Simulation summary

| Compound | Symmetry | Case | Method | Remark | Result |
|---|---|---|---|---|---|
| vanadyl trifluoride | - | two-dimensional crystal | HSE06 | - | E_vac − E_CBM 5.58 eV |
| Ga₂Mn₂Sn (0001) | P3̄m1 | film thickness 5.0 Å | vdW-DF-C09 | - | electron work function 4.63 eV |
| Al₂GaN₃ | - | slab cut parallel to the (010) plane, thickness ≈ 14 Å, indexed as {110} in the underlying cubic cell, In substituted for the outermost Al | PBEsol | - | E_vac − E_CBM 3.87 eV |
| MnPt₅ (010) | Cmmm | film thickness 11.7 Å | r²SCAN | - | total magnetic moment per atom 0.80 μB/atom |
| IrPdSi2 | Pmc21 | (010) surface, 18.2 Å film | optB88-vdW | - | theoretical band gap Eg 0.00 eV |
| Pt₇Si₂Zr (100) | I4/mmm | film thickness 6.0 Å | r²SCAN | - | surface energy 2.06 J m⁻² |
| Ru3Pt2Ni | P3m1 | (11-20) surface, 5.4 Å film | HSE06 | - | density of electronic states g(E) within roughly 0.2 eV on either side of the Fermi level 0.841 states/eV per atom |
| NiTa2O6 | P42/mnm | Sc substituting for Ta, 1 in 8 | r²SCAN | - | cell spin magnetic moment 6 μB; largest on-site spin moment 1.672 μB |
| GaIrMgTi | F4̄3m | point defect Nb_Ti, 1 of 16 replaced | r²SCAN | - | substitutional energy 1.55 eV |
| kesterite Cu2ZnSnSe4 | I-4 | I substituting for Se, 1 in 20 | r²SCAN | doubtful | substitutional energy 0.84 eV |
| CoHfScZn | P4mm | point defect Zr_Hf, Zr doping level: 25% | PBEsol | - | density of electronic states g(E) within roughly 0.4 eV on either side of the Fermi level 0.777 states/eV per atom; spin polarisation of the electronic states near the Fermi level -2.77 % |
| Ni₂SnZr (112̄0) | P6₃/mmc | film thickness 10.6 Å | LDA | doubtful: it includes the strain energy of another functional's geometry | surface energy 2.02 J m⁻² |
| Au₅Co | P4/mmm | - | SevenNet-l3i5 (machine-learned potential) | - | lowest ω_opt(Γ) (< 0 if imaginary) 35.71 cm^-1 |
| Ga2Al6N7P | P3m1 | Hg substituting for Al (site 6 of 6), 1 in 18 | PBEsol | - | density of electronic states g(E) within roughly 0.4 eV on either side of the Fermi level 0.025 states/eV per atom |
| ordered Mg₀.₅Zn₁.₅Y | P3̄m1 | point defect Sr_Y (site 3 of 3), 1 of 12 replaced | SOGGA | doubtful: it includes the strain energy of another functional's geometry | substitutional energy 0.93 eV |
| CoGa₄IrSc₂ (010) | Amm2 | film thickness 10.2 Å | BLYP | - | theoretical band gap Eg 0.00 eV |
| AgAsSnTe₃ | P2₁/m | point defect Si_As, Si doping level: 12.5% | PBEsol | - | theoretical ε(lowest unoccupied) − ε(highest occupied) 0.000 eV |
| NiAu4Cu3Sn4 | Pmmm | neutral Sn interstitial, 24-atom cell | PBEsol | - | density of electronic states g(E) within roughly 0.4 eV on either side of the Fermi level 0.374 states/eV per atom |
| ZnAl3 | P4/mmm | (110) surface, 8.0 Å film | rMS-RPBEl | - | density of electronic states g(E) within roughly 0.2 eV on either side of the Fermi level 0.428 states/eV per atom |
| IrY₃ (010) | Pnma | film thickness 4.6 Å | optPBE-vdW | doubtful: it includes the strain energy of another functional's geometry | surface energy 0.98 J m⁻² |
| Mo₃S₃Se₅W | Cm | point defect V_Mo⁰ (next to 4 S and 2 Se), 24-atom simulation cell, with respect to the elemental phases | rVV10 | - | energy of formation 4.95 eV |
| Al₂CaSe₄ (100) | I422 | film thickness 14.9 Å | HSE06 | - | ionization energy 6.79 eV |
| HfGeO4 | C2/c | In substituting for Hf, 1 in 4 | PET-OMat-S (machine-learned potential) | - | substitutional energy 8.06 eV |
| MoTaW₂ (010) | Imm2 | film thickness 9.0 Å | vdW-DF3-opt1 | doubtful: it includes the strain energy of another functional's geometry | surface energy 3.28 J m⁻² |
| Si₆Ti₃V₂Zr | Pm | point defect Vac_Si⁰ (next to 4 Si and 8 Ti), 24-atom simulation cell | r²SCAN+SOC | - | density of electronic states g(E) within roughly 0.4 eV on either side of the Fermi level 0.660 states/eV per atom |
| GaLaRh | P4/nmm | point defect Hᵢ⁰, 24-atom simulation cell, with respect to the elemental phases | PET-OMAD-S (machine-learned potential) | - | energy of formation -0.84 eV |
| ordered Ge₀.₃₇₅Sn₀.₃₇₅Si₀.₂₅ | Cm | - | r²SCAN | - | theoretical band gap Eg 0.33 eV |
| Ti2V6C4As3P | Cm | - | PET-OMat-S (machine-learned potential) | - | ΔEf -0.69 eV per atom |
| BiIn₃Sb₂Te₉ | Cm | two-dimensional crystal, 2-layer stack | r²SCAN+D3(BJ) | - | theoretical Eg^dir 0.499 eV |
| ordered LaTe₀.₇₅S₀.₂₅ (112̄0) | R3̄m | film thickness 6.5 Å | HSE06 | - | density of electronic states g(E) within roughly 0.2 eV on either side of the Fermi level 0.449 states/eV per atom |
| Al₂CuSc₃ | - | slab cut parallel to the (101) plane, thickness ≈ 12 Å, indexed as {310} in the underlying cubic cell, Ga substituted for the outermost Al | PBEsol | - | electron work function 3.63 eV |
| GeO₈TiZr₂ | C222 | vanadium dopant on a titanium site, 1 of 4 replaced | HSE06 | doubtful | theoretical maximum gap around the Fermi energy 3.434 eV |